When InAlGa2Sb4 (Pm) is calculated with PBE, the energy of mixing from GaAlSb2 and GaInSb2 in the P3m1 structure is 0.203 meV/atom.